DFT results

| Compound | System | Method | Remark | Result |
|---|---|---|---|---|
| gaseous GeCl3(NHMe) | name: trichloro(methylamino)germane | binary-encounter-Bethe (BEB) theory on Hartree-Fock orbitals with an ωB97M-V threshold | not checked against measurements | maximum of the total ionization cross section σ_ion(E) for electron collisions 16.4 Å²; electron energy at the ionization cross section maximum 74 eV |
| gaseous TaF5(NHMe2) | name: (dimethylamine)pentafluorotantalum | binary-encounter-Bethe (BEB) theory on Hartree-Fock orbitals with an ωB97M-V threshold | not checked against measurements; Hartree-Fock's electronic state may differ from DFT's | maximum of the total ionization cross section σ_ion(E) for electron collisions 14.6 Å²; electron energy at the ionization cross section maximum 106 eV |
| gaseous AsH2(SiH3) | name: (silyl)arsine | binary-encounter-Bethe (BEB) theory on Hartree-Fock orbitals with an ωB97M-V threshold | not checked against measurements | maximum of the total ionization cross section σ_ion(E) for electron collisions 9.27 Å²; electron energy at the ionization cross section maximum 58 eV |
| gaseous Sb(NH2)2 | name: diamidoantimony | binary-encounter-Bethe (BEB) theory on Hartree-Fock orbitals with an ωB97M-V threshold | not checked against measurements | maximum of the total ionization cross section σ_ion(E) for electron collisions 9.83 Å²; electron energy at the ionization cross section maximum 66 eV |
| gaseous IrCl(NH2) | name: amidochloroiridium | binary-encounter-Bethe (BEB) theory on Hartree-Fock orbitals with an ωB97M-V threshold | not checked against measurements; Hartree-Fock's electronic state may differ from DFT's; a ground state's spin is unsure | maximum of the total ionization cross section σ_ion(E) for electron collisions 11.5 Å²; electron energy at the ionization cross section maximum 74 eV |
| gaseous As(SiH3)2 | name: bis(silyl)arsenic | binary-encounter-Bethe (BEB) theory on Hartree-Fock orbitals with an ωB97M-V threshold | not checked against measurements | maximum of the total ionization cross section σ_ion(E) for electron collisions 13.0 Å²; electron energy at the ionization cross section maximum 57 eV |
| gaseous V(CF3)Cl3 | name: trichloro(trifluoromethyl)vanadium | binary-encounter-Bethe (BEB) theory on Hartree-Fock orbitals with an ωB97M-V threshold | not checked against measurements; Hartree-Fock's electronic state may differ from DFT's | maximum of the total ionization cross section σ_ion(E) for electron collisions 15.0 Å²; electron energy at the ionization cross section maximum 89 eV |
| gaseous S(OH) | name: hydroxosulfur | binary-encounter-Bethe (BEB) theory on Hartree-Fock orbitals with an ωB97M-V threshold | not checked against measurements | maximum of the total ionization cross section σ_ion(E) for electron collisions 5.11 Å²; electron energy at the ionization cross section maximum 76 eV |
| gaseous ZrCpMe | name: (cyclopentadienyl)(methyl)zirconium | binary-encounter-Bethe (BEB) theory on Hartree-Fock orbitals with an ωB97M-V threshold | not checked against measurements; Hartree-Fock's electronic state may differ from DFT's | maximum of the total ionization cross section σ_ion(E) for electron collisions 19.7 Å²; electron energy at the ionization cross section maximum 68 eV |
| gaseous InHBr | name: bromohydridoindium | binary-encounter-Bethe (BEB) theory on Hartree-Fock orbitals with an ωB97M-V threshold | not checked against measurements | maximum of the total ionization cross section σ_ion(E) for electron collisions 8.79 Å²; electron energy at the ionization cross section maximum 62 eV |
| gaseous AlOCl | name: chlorooxoaluminium | binary-encounter-Bethe (BEB) theory on Hartree-Fock orbitals with an ωB97M-V threshold | not checked against measurements | maximum of the total ionization cross section σ_ion(E) for electron collisions 7.52 Å²; electron energy at the ionization cross section maximum 73 eV |
| gaseous LaF3 | name: lanthanum trifluoride | binary-encounter-Bethe (BEB) theory on Hartree-Fock orbitals with an ωB97M-V threshold | not checked against measurements; Hartree-Fock's electronic state may differ from DFT's | maximum of the total ionization cross section σ_ion(E) for electron collisions 7.43 Å²; electron energy at the ionization cross section maximum 108 eV |
| gaseous RuCl2(NH2) | name: amidodichlororuthenium | binary-encounter-Bethe (BEB) theory on Hartree-Fock orbitals with an ωB97M-V threshold | not checked against measurements; Hartree-Fock's electronic state may differ from DFT's | maximum of the total ionization cross section σ_ion(E) for electron collisions 13.2 Å²; electron energy at the ionization cross section maximum 76 eV |
| gaseous MgCl | name: magnesium monochloride | binary-encounter-Bethe (BEB) theory on Hartree-Fock orbitals with an ωB97M-V threshold | not checked against measurements | maximum of the total ionization cross section σ_ion(E) for electron collisions 6.81 Å²; electron energy at the ionization cross section maximum 52 eV |
| gaseous Si(CH2SiMe3)Cl3 | name: trichloro(trimethylsilylmethyl)silane | binary-encounter-Bethe (BEB) theory on Hartree-Fock orbitals with an ωB97M-V threshold | not checked against measurements | maximum of the total ionization cross section σ_ion(E) for electron collisions 25.4 Å²; electron energy at the ionization cross section maximum 72 eV |
| gaseous SH(OMe) | name: hydrido(methoxo)sulfur | binary-encounter-Bethe (BEB) theory on Hartree-Fock orbitals with an ωB97M-V threshold | not checked against measurements | maximum of the total ionization cross section σ_ion(E) for electron collisions 7.96 Å²; electron energy at the ionization cross section maximum 76 eV |
| gaseous GaH3(AsH3) | name: (arsine)trihydridogallium | binary-encounter-Bethe (BEB) theory on Hartree-Fock orbitals with an ωB97M-V threshold | not checked against measurements | maximum of the total ionization cross section σ_ion(E) for electron collisions 9.48 Å²; electron energy at the ionization cross section maximum 62 eV |
| gaseous pyridine | - | binary-encounter-Bethe (BEB) theory on Hartree-Fock orbitals with an ωB97M-V threshold | - | maximum of the total ionization cross section σ_ion(E) for electron collisions 11.7 Å² |
| gaseous BCl3(thf) | name: trichloro(tetrahydrofuran)boron | binary-encounter-Bethe (BEB) theory on Hartree-Fock orbitals with an ωB97M-V threshold | not checked against measurements | maximum of the total ionization cross section σ_ion(E) for electron collisions 21.6 Å²; electron energy at the ionization cross section maximum 76 eV |
| gaseous LuO | name: lutetium monoxide | binary-encounter-Bethe (BEB) theory on Hartree-Fock orbitals with an ωB97M-V threshold | not checked against measurements; Hartree-Fock's electronic state may differ from DFT's | maximum of the total ionization cross section σ_ion(E) for electron collisions 6.55 Å²; electron energy at the ionization cross section maximum 74 eV |
| gaseous InHBr2 | name: dibromohydridoindium | binary-encounter-Bethe (BEB) theory on Hartree-Fock orbitals with an ωB97M-V threshold | not checked against measurements | maximum of the total ionization cross section σ_ion(E) for electron collisions 12.2 Å²; electron energy at the ionization cross section maximum 64 eV |
| gaseous GeMe2 | name: dimethylgermanium | binary-encounter-Bethe (BEB) theory on Hartree-Fock orbitals with an ωB97M-V threshold | not checked against measurements; a structure keeps a stray imaginary mode | maximum of the total ionization cross section σ_ion(E) for electron collisions 10.0 Å²; electron energy at the ionization cross section maximum 64 eV |
| gaseous GeF4(PH3) | name: tetrafluoro(phosphine)germanium | binary-encounter-Bethe (BEB) theory on Hartree-Fock orbitals with an ωB97M-V threshold | not checked against measurements | maximum of the total ionization cross section σ_ion(E) for electron collisions 9.84 Å²; electron energy at the ionization cross section maximum 100 eV |
| gaseous TaOBr2 | name: dibromooxotantalum | binary-encounter-Bethe (BEB) theory on Hartree-Fock orbitals with an ωB97M-V threshold | not checked against measurements; Hartree-Fock's electronic state may differ from DFT's | maximum of the total ionization cross section σ_ion(E) for electron collisions 12.5 Å²; electron energy at the ionization cross section maximum 70 eV |